Calculated properties

Within r2SCAN, inverse spinel CuFe2O4 (Imma) is found to have a formation energy from the elements of -1.28 eV/atom. Measurements on CuFe2O4 (phase not stated) find a formation enthalpy of -230.69 kcal/mol, or -1.4291 eV/atom (single crystal, 298 K).
BaGe2S5 (Cm) was studied in HSEsol, where its formation energy from the elements equals -0.93 eV/atom.
SrCa2Br6 (Pbca) was studied in r2SCAN+rVV10, where its formation energy from the elements equals -2.33 eV/atom.
Within r2SCAN+rVV10, orthorhombic Cs2RbIrCl6 (cesium rubidium iridium chloride) (#65) is found to have a formation energy from the elements of -1.70 eV/atom.
monoclinic CoO5Si2 (#4) was studied in r2SCAN+U, where its formation energy from the elements equals -2.65 eV/atom.
Within r2SCAN, orthorhombic BrCr2S2 (#62) is found to have a formation energy from the elements of -0.96 eV/atom.
Within r2SCAN, monoclinic Rb2TlAgS2 (rubidium thallium silver sulfide) (#5) is found to have a formation energy from the elements of -0.79 eV/atom.
Li2TlAlO4 (I-42m) was studied in r2SCAN, where its formation energy from the elements equals -2.09 eV/atom.
Within r2SCAN, tetragonal ZrNbSi (zirconium niobium silicide) (#139) is found to have a formation energy from the elements of -0.80 eV/atom.
LiBaSb (P63/mmc) was studied in PBE, where its formation energy from the elements equals -0.97 eV/atom.
Within r2SCAN, hexagonal Br3K7Mn2O6 (#174) is found to have a formation energy from the elements of -1.92 eV/atom.
Within r2SCAN+rVV10, rhombohedral Ag2PdCl6 (silver palladium chloride) (#148) is found to have a formation energy from the elements of -0.67 eV/atom.
Within r2SCAN, CaBi2 (Cmmm) is found to have a formation energy from the elements of -0.60 eV/atom.
Within r2SCAN+rVV10, monoclinic Ge2I6Ru (#12) is found to have a formation energy from the elements of -0.24 eV/atom.
Within r2SCAN, half-Heusler PtSnU is found to have a formation energy from the elements of -0.77 eV/atom.
Within r2SCAN+U, monoclinic Fe2TiO5 (iron titanium oxide) (#15) is found to have a formation energy from the elements of -2.27 eV/atom. Experiment gives Fe2TiO5 (pseudobrookite, Cmcm) a formation enthalpy of -1753.5 kJ/mol (298 K).
tetragonal Sc3Rh5B2 (scandium rhodium boride) (#127) was studied in r2SCAN, where its formation energy from the elements equals -0.94 eV/atom.
Within PBE, hexagonal intermetallic Hf3Nb2Ga3 (#193) is found to have a formation energy from the elements of -0.46 eV/atom.
Within r2SCAN, orthorhombic intermetallic Na2AuBi (#67) is found to have a formation energy from the elements of -0.42 eV/atom.
Within r2SCANh, CdS2O7 (C2) is found to have a formation energy from the elements of -1.42 eV/atom.
orthorhombic Rb2Cu4Se3 (rubidium copper selenide) (#69) was studied in r2SCAN+rVV10, where its formation energy from the elements equals -0.40 eV/atom.
orthorhombic intermetallic Y3Mg2Al9 (#71) was studied in PBE, where its formation energy from the elements equals -0.32 eV/atom.
tetragonal BeCl4INa3 (#129) was studied in PBE, where its formation energy from the elements equals -1.59 eV/atom.
Within r2SCAN, tetragonal BrMn2N (#122) is found to have a formation energy from the elements of -0.67 eV/atom.